ZnSc2Mg (P4/mmm) was studied in OFR2, where its mean density of states in a window of roughly ±0.2 eV centred on EF equals 0.969 states/eV per atom. Neutral antisite vanadium on the aluminum sublattice (site 2 of 2) in Al3V12Ge (Pmmm) (32-atom supercell, elemental reference states) was studied in HSE06 (remark: doubtful: it includes the strain energy of another functional's geometry), where its E_form equals 0.3 eV. Within r2SCAN+D3(BJ), In3Si3PTe8 (C2/m) (far pair) is found to have a closest separation of the P atom pair of 6.033 Å. An iron-for-tungsten substitution in 2H-WSe2 (1/8 substitution) was studied in rVV10, where its ΔE_sub equals 1.8 eV. Within SOGGA, the (11-20) HgCaO2 surface (P6_3/mmc) (8.9 Å thick film) is found to have a CBM depth below vacuum of 2.5 eV. A zinc-for-cobalt substitution in AlCo2Si2 (P-3m1) (1/12 substitution) was studied in AM05, where its mean density of states in a window of roughly ±0.4 eV centred on EF equals 0.256 states/eV per atom. InAuTe2 (Pccm) was studied in GW (G0W0@r2SCAN), where its calculated smallest valence-to-conduction band gap at the same k-point equals 1.709 eV. the (110) AlSc5Mg4 surface (P4/mmm) (5.0 Å thick film) was studied in HSE06, where its calculated energy band gap equals 0.0 eV. Within r²SCAN, the (110) surface of IrGe (Pnma) (7.5 Å film) is found to have a surface formation energy of 1.9 J m-2. the (001) MoV3 surface (Cmcm) (4.3 Å thick film) was studied in r2SCAN+D3(BJ), where its mean density of states in a window of roughly ±0.2 eV centred on EF equals 1.326 states/eV per atom. Within PET-OMat-S (machine-learned potential), W4Mo2TaNb2 (C2/m) is found to have an atomic volume of 17 Å³ per atom. Within LDA, AlB2-type YB2 (P6/mmm) is found to have a mean density of states in a window of roughly ±0.4 eV centred on EF of 0.341 states/eV per atom.